When Sc₂Zr₅GeSe₁₄ [P-1] is calculated with r²SCAN, the ΔHf is -1.52 eV/atom.
When BiScSe [P4/nmm] is calculated with r2SCAN+rVV10, the ΔHf is -1.19 eV/atom.
We ran HSE06+D3 on GaSiAsSe [P-6m2] and found that its ΔHf is -0.36 eV/atom.
When Ti2TaCN2 [P63/mmc] is calculated with r²SCAN, the ΔHf is -1.45 eV/atom.
We ran r2SCAN+D4 on V6MoSe14 [Cm] and found that its ΔHf is -0.83 eV/atom.
When Ba₂SrAs₂S₆ [Cc] is calculated with optB86b-vdW, the ΔHf is -1.37 eV/atom.
We ran r2SCANh on Cu₁₄Hg₆In₁₄BPS₃₄ [P1] and found that its ΔHf is -0.57 eV/atom.
We ran r²SCAN on Sc₈ThGe₂S₈ [Cmcm] and found that its ΔHf is -1.90 eV/atom.
When CaCo₃As₈O₁₆ [P-4b2] is calculated with r2SCAN+U, the ΔHf is -1.50 eV/atom.
We ran r²SCAN on the Mn-Co compound MnCo₃ [Fm-3m] and found that its ΔHf is -0.10 eV/atom.
We ran r²SCAN on Zr2AlGeSi2 [Amm2] and found that its ΔHf is -0.66 eV/atom.
We ran r²SCAN on Rb₅AgP₂ (rubidium silver phosphide) [Immm] and found that its ΔHf is -0.15 eV/atom.